{"formula": "Ca4Cu3Zn2P5", "sg": "P63/mmc", "case": "electrons as charge carriers", "xc": "HSE06 + spin-orbit coupling", "S at carrier concentration 1e+18 cm⁻³ and T = 600 K [uV/K]": -440, "S at carrier concentration 1e+19 cm⁻³ and T = 600 K [uV/K]": -474, "S at carrier concentration 1e+20 cm⁻³ and T = 600 K [uV/K]": -284, "S at carrier concentration 1e+21 cm⁻³ and T = 600 K [uV/K]": -120}
{"formula": "AgAuAl2O4", "sg": "P-6m2", "case": "holes", "xc": "HSE06 + spin-orbit coupling", "S at carrier concentration 1e+18 cm⁻³ and T = 600 K [uV/K]": 698, "S at carrier concentration 1e+19 cm⁻³ and T = 600 K [uV/K]": 500, "S at carrier concentration 1e+20 cm⁻³ and T = 600 K [uV/K]": 303, "S at carrier concentration 1e+21 cm⁻³ and T = 600 K [uV/K]": 122}
{"formula": "parakeldyshite (Na2ZrSi2O7)", "case": "electrons as charge carriers", "xc": "HSE06 + spin-orbit coupling", "S at carrier concentration 1e+18 cm⁻³ and T = 600 K [uV/K]": -531, "S at carrier concentration 1e+19 cm⁻³ and T = 600 K [uV/K]": -335, "S at carrier concentration 1e+20 cm⁻³ and T = 600 K [uV/K]": -156, "S at carrier concentration 1e+21 cm⁻³ and T = 600 K [uV/K]": -41}
{"formula": "SrZrGe2O7", "sg": "C2", "case": "holes in the valence band", "xc": "HSE06 + spin-orbit coupling", "S at carrier concentration 1e+18 cm⁻³ and T = 600 K [uV/K]": 775, "S at carrier concentration 1e+19 cm⁻³ and T = 600 K [uV/K]": 577, "S at carrier concentration 1e+20 cm⁻³ and T = 600 K [uV/K]": 380, "S at carrier concentration 1e+21 cm⁻³ and T = 600 K [uV/K]": 190}
{"formula": "SrRh2Ge2", "sg": "I4/mmm", "case": "electrons as charge carriers", "xc": "r²SCAN + spin-orbit coupling", "remark": "The undoped crystal's own electrons and holes change the coefficient by 10 μV/K or more up to 10²¹ per cm³ at 300 K, up to 10²¹ at 600 K and up to 10²¹ at 900 K, and the second set's often at heavier doping and lower temperature too. Those values hang on the overlap, and on giving electrons and holes the same relaxation time", "S at carrier concentration 1e+18 cm⁻³ and T = 600 K [uV/K]": -2, "S at carrier concentration 1e+19 cm⁻³ and T = 600 K [uV/K]": -2, "S at carrier concentration 1e+20 cm⁻³ and T = 600 K [uV/K]": -2, "S at carrier concentration 1e+21 cm⁻³ and T = 600 K [uV/K]": -1}
{"formula": "Ba2Ca2Bi2Se", "sg": "I4/mmm", "case": "holes in the valence band", "xc": "r²SCAN + spin-orbit coupling", "remark": "The undoped crystal's own electrons and holes change the coefficient by 10 μV/K or more up to 10¹⁸ per cm³ at 600 K and up to 10¹⁹ at 900 K, and the second set's often at heavier doping and lower temperature too. Those values hang on the gap, and on giving electrons and holes the same relaxation time. r2SCAN usually makes a gap too narrow. HSE06 gives these bands a gap of 0.45 eV", "S at carrier concentration 1e+18 cm⁻³ and T = 600 K [uV/K]": 214, "S at carrier concentration 1e+19 cm⁻³ and T = 600 K [uV/K]": 303, "S at carrier concentration 1e+20 cm⁻³ and T = 600 K [uV/K]": 136, "S at carrier concentration 1e+21 cm⁻³ and T = 600 K [uV/K]": 30}
{"formula": "BaCa2Sb2", "sg": "P-3m1", "case": "holes in the valence band", "xc": "HSE06 + spin-orbit coupling", "S at carrier concentration 1e+18 cm⁻³ and T = 600 K [uV/K]": 617, "S at carrier concentration 1e+19 cm⁻³ and T = 600 K [uV/K]": 421, "S at carrier concentration 1e+20 cm⁻³ and T = 600 K [uV/K]": 241, "S at carrier concentration 1e+21 cm⁻³ and T = 600 K [uV/K]": 119}
{"formula": "HgCd4S5", "sg": "R3m", "case": "electrons as charge carriers", "xc": "r²SCAN + spin-orbit coupling", "S at carrier concentration 1e+18 cm⁻³ and T = 600 K [uV/K]": -326, "S at carrier concentration 1e+19 cm⁻³ and T = 600 K [uV/K]": -149, "S at carrier concentration 1e+20 cm⁻³ and T = 600 K [uV/K]": -45}
{"formula": "TiS5", "sg": "Cmcm", "case": "holes", "xc": "HSE06 + spin-orbit coupling", "S at carrier concentration 1e+18 cm⁻³ and T = 600 K [uV/K]": -3, "S at carrier concentration 1e+19 cm⁻³ and T = 600 K [uV/K]": 49, "S at carrier concentration 1e+20 cm⁻³ and T = 600 K [uV/K]": 60}
{"formula": "BiMg2InO6", "sg": "R3", "case": "holes in the valence band", "xc": "HSE06 + spin-orbit coupling", "S at carrier concentration 1e+18 cm⁻³ and T = 600 K [uV/K]": 843, "S at carrier concentration 1e+19 cm⁻³ and T = 600 K [uV/K]": 644, "S at carrier concentration 1e+20 cm⁻³ and T = 600 K [uV/K]": 446, "S at carrier concentration 1e+21 cm⁻³ and T = 600 K [uV/K]": 250}
{"formula": "SrSnSiO5", "sg": "C2/c", "case": "electrons as charge carriers", "xc": "r²SCAN + spin-orbit coupling", "S at carrier concentration 1e+18 cm⁻³ and T = 600 K [uV/K]": -477, "S at carrier concentration 1e+19 cm⁻³ and T = 600 K [uV/K]": -282, "S at carrier concentration 1e+20 cm⁻³ and T = 600 K [uV/K]": -113}
{"formula": "SiTe2", "sg": "P21/c", "case": "electrons as charge carriers", "xc": "r²SCAN + spin-orbit coupling", "remark": "The undoped crystal's own electrons and holes change the coefficient by 10 μV/K or more up to 10¹⁸ per cm³ at 900 K, and the second set's often at heavier doping and lower temperature too. Those values hang on the gap, and on giving electrons and holes the same relaxation time. r2SCAN usually makes a gap too narrow. HSE06 gives these bands a gap of 1.17 eV", "S at carrier concentration 1e+18 cm⁻³ and T = 600 K [uV/K]": -552, "S at carrier concentration 1e+19 cm⁻³ and T = 600 K [uV/K]": -355, "S at carrier concentration 1e+20 cm⁻³ and T = 600 K [uV/K]": -172, "S at carrier concentration 1e+21 cm⁻³ and T = 600 K [uV/K]": -57}